DFT results

indium interstitial near the heterointerface of an amorphous HfO$_{2}$ film on amorphous In$_{3}$GaZn$_{2}$O$_{8}$ (0.5 Å into the amorphous HfO2 from interface 1, bonded to 5 O at charge +3, bonded to 5 O + 1 Zn at charge +1) was studied in HSE06 hybrid DFT (remark: one site in one model; a metastable level; includes a wider rearrangement of the stack; the defect moves or rebonds away from this site; not converged with the cell's size; this method missed its lab check), where its Fermi level above the amorphous In$_{3}$GaZn$_{2}$O$_{8}$ VBM at which charge states +2 and +1 have equal formation energy equals 1.45 eV, its CTL (+2/+1) depth below the a-In$_{3}$GaZn$_{2}$O$_{8}$ CBM equals 0.82 eV, its Fermi level above the amorphous HfO$_{2}$ VBM at which charge states +2 and +1 have equal formation energy equals 1.87 eV and its CTL (+2/+1) depth below the a-HfO$_{2}$ CBM equals 3.69 eV.

Within r2SCAN meta-GGA, N-on-O substitutional defect near the amorphous Al$_{2}$O$_{3}$/amorphous In$_{3}$GaZn$_{2}$O$_{8}$ heterointerface (0.1 Å into the amorphous In3GaZn2O8 from interface 1) (remark: one site in one model; one charge is only metastable; the glass itself may hold the carrier; includes a wider rearrangement of the stack; its depth differs with its charge; the same calculation in HSE06 missed its lab check) is found to have a Fermi level above the amorphous In$_{3}$GaZn$_{2}$O$_{8}$ VBM at which charge states +2 and +1 have equal formation energy of 1.44 eV.